We ran PBEsol at r2SCAN's lattice on the Zr-O pair (Zr_Y–Oᵢ) in cubic Y₂O₃ [Ia3̄, #206] (charge +1, C1 symmetry, local vibrational mode: the only one, mainly a stretch of O-O) (remark: its lab check passed, but had no case like this) and found that its ω_harm is 911 cm⁻¹.

When aqueous scission of the Si-Si bond in SiH(OH)-Si by HF₂⁻ together with NH₄⁺ on the edge of a 10-atom silicon cage terminated with H, a cluster model of Si (100) (3 further explicit waters, etchant at 1 mol/L, its parts already together, associative path) is calculated with LC-ωPBE-D3(BJ)/SMD//B3LYP-D4 (remark: this method missed its lab check), the largest free energy barrier at 25 °C measured from the reactants or any preceding minimum is 86.1 kJ mol⁻¹ and the log10 of the per-bond transition state theory rate in s⁻¹ at 25 °C with 1 M preformed etchant complex is -2.3.

We ran TASK on r2SCAN geometries on Si₃Ge in the P-4m2 structure with 1.04% substitution of Si by Sb (3.8×10²⁰ cm⁻³) (ordered alloy, periodic array of neutral dopants, site beside 2 Si and 2 Ge, at the undoped r2SCAN lattice, site symmetry mm2, no spin-orbit coupling) (remark: the same calculation in HSE06 missed its lab check; another form is close in energy, and other methods may prefer it; the sampled k-points may miss some valleys) and found that its optical effective mass of the undoped host with the same number of electrons added in a jellium background is 0.431 m_0 and its intraband plasma frequency of the pure host at equal electron doping with a homogeneous neutralizing background is 1.10 eV.

We ran r2SCAN+rVV10//rev-vdW-DF2 on MoOCl₄* dissociation to MoCl₄* + O* on Cl/Mo(321) with 7.2 Cl atoms/nm² (1.11 nm² cell) (remark: the same calculation in rev-vdW-DF2 missed its lab check on clean surfaces' barriers; an adsorbed state may be short-lived; it may split as it lands; the layer rearranges into a higher form than its reference, and a lower one may exist; further bonds break past the saddle) and found that its energy barrier for the surface reaction from the adsorbed initial state is 0.00 eV.

We ran TASK on a substitutional Ge at the Ga dangling-bond site (three N neighbours) near the interface between SiO₂ and the polar faces of Al₀.₂₅Ga₀.₇₅N (0.6 Å into the Al0.25Ga0.75N from interface 1, the metal face, (0001), of Al0.25Ga0.75N against SiO2) (remark: one site in one model; one charge is only metastable; the defect moves or rebonds away from this site; the carrier is trapped on other atoms nearby; the same calculation in HSE06 missed its lab check) and found that its -1/-2 CTL relative to the Al₀.₂₅Ga₀.₇₅N VBM is 4.04 eV.

When the Mg-N pair (Mg_Hf–N_O) in orthorhombic HfO₂ [Pca2₁, #29] (charge +3, at a 3-fold site of O, C1 symmetry, local vibrational mode: the highest of 3) is calculated with r2SCAN meta-GGA (remark: its lab check passed, but had no case like this), the change in harmonic vibrational frequency on ¹⁵N labelling of the ¹⁴N atom of the defect is -24.0 cm⁻¹.

When a surface Si atom (bonded to 3 Co and 3 Si, and to Ti of the adsorbate; level with the adsorbate-free surface's top heavy atom) beside intact adsorbed TiBr4 on clean Si-Co-Si trilayer-terminated CoSi₂(111) (coverage 0.91 per nm²) is calculated with PBEsol ΔSCF on r2SCAN+rVV10 geometries (remark: its lab check passed, but had no case like this; partly dissociated, with a bond stretched by over 18%; at best metastable, as a reacted form is lower), the Si 2p3/2 BE (vs. E_F, one-point calibration to experiment) is 99.12 eV and the XPS chemical shift of Si 2p3/2 from the substrate component is -0.46 eV.

When an ordered monolayer of the phosphonic acid C18H39O3P (R-PO(OH)2 → RPO3H* + ½ H2, R = octadecyl) on bare WC(0001), ending in W (3.9 molecules per nm², 2 per cell) is calculated with BEEF-vdW on rev-vdW-DF2 geometries (remark: not checked against measurements), the ΔE_rxn per molecule (vs uncoated surface + gas, negative if favourable) is -3.26 eV and the WF of the uncoated surface is 5.11 eV.

When a Si vacancy near the interface of SiO2 on the polar faces of 4H-SiC (model 3) (3.2 Å into the 4H-SiC from interface 1, the Si face, (0001), of 4H-SiC against SiO2, at a site bonded to 4 C) is calculated with HSE06 hybrid DFT (remark: one site in one model; the defect moves or rebonds away from this site), the total spin magnetization in charge state +2 is 0.00 μ_B and the shortest C···C separation across the vacancy, charge state +2 is 1.50 Å.

When Mn on Si's site in zinc-blende SiGe [F-43m] (an ordered alloy, charge -1, spin 2, about Cs symmetry, nucleus: Si with 4 Ge at 2.39 to 2.41 Å, 3.94 Å from the atom with the most spin, mean of 2 alike) is calculated with HSE06 hybrid DFT (remark: may be spin-contaminated), the Voronoi atomic spin population ρ is -0.012 electrons, the atomic s spin population ρ_s (PAW sphere) is 0.002 electrons, the p-projected spin magnetization within the atom's PAW sphere is -0.003 electrons and the d-projected spin magnetization within the atom's PAW sphere is -0.002 electrons.

When Cr on Ga's site in zinc-blende GaAs [F-43m] (charge 0, spin 3/2, about C3v symmetry, nucleus: Cr with 4 As at 2.46 to 2.47 Å, part of the defect and with the most spin) is calculated with HSE06 hybrid DFT (remark: not checked against measurements), the C_Q(⁵³Cr) is 28.9 MHz and the electric field gradient asymmetry parameter is 0.00.

When adsorbed CHF₃ on clean AlN(101̄0) (coverage 1.08 per nm², intact) is calculated with HSE06-D3//r2SCAN+rVV10 (remark: not checked against measurements), the adsorption energy (negative if bound) is -0.69 eV.